Computed values

With vdW-DF3-opt2, we obtain for paraelectric CsH2PO4 a bulk elastic modulus of 26 GPa. Calculations on Eu2ZnGe2OS6 (P-421m) with DFT (r2SCAN) yield a V/N of 22.5 A^3/atom.